DFT results

With DFT (r2SCAN), we obtain for an In atom (bonded to 4 O; 2.48 Å from the defect) at interstitial H (charge +1; as a hydroxyl; nearest metals Zn at 2.4 Å, In at 2.5 Å, In at 2.7 Å, In at 2.7 Å and Zn at 3.6 Å) in low-density a-InGaZnO₄ (ρ = 5.24 g/cm³) (remark: not checked against measurements; a learned potential made the glass; without the cell's charged background, about 0.2 eV higher per unit of positive charge; with the core hole its sign may differ) an initial-state In 1s binding-energy shift (relative to its element's mean in the defect-free film) of 0.67 eV and an initial-state In 1s binding-energy shift (relative to the same atom without the defect) of 0.33 eV.
With DFT (r2SCAN), we obtain for an In atom (bonded to 5 O; 2.78 Å from the defect) at an O vacancy holding one H (charge -1; as H on metal; the missing O was bonded to 1 In, 1 Ga and 1 Zn; nearest metals Zn at 1.8 Å, In at 1.8 Å, In at 2.8 Å, In at 2.9 Å and Ga at 3.1 Å) in amorphous indium gallium zinc oxide with an atomic ratio of In:Ga:Zn = 4:2:3 (remark: not checked against measurements; a learned potential made the glass; metals trap two of the electrons, and in HSE06 such forms are almost never as stable as charge +1; without the cell's charged background, about 0.2 eV higher per unit of positive charge; with the core hole its sign may differ) an initial-state In 1s binding-energy shift (relative to its element's mean in the defect-free film) of 0.26 eV and an initial-state In 1s binding-energy shift (relative to the same atom without the defect) of 0.30 eV.